{"formula": "cubic Pt2Eu", "sg": "Fd-3m, cubic", "xc": "r2SCAN", "shear modulus [GPa]": 62.4, "elastic modulus (E) [GPa]": 164, "transverse contraction ratio": 0.31, "calculated density [g/cm³]": 15.5, "bulk modulus (K) [GPa]": 146, "A^U": 0.15}
{"formula": "tetragonal PtRh2Mn", "sg": "P4/mmm, tetragonal", "xc": "r2SCAN", "CIELAB lightness L*": 86, "color coordinate a*": 1, "b* value": 4, "C* (CIELAB color)": 4}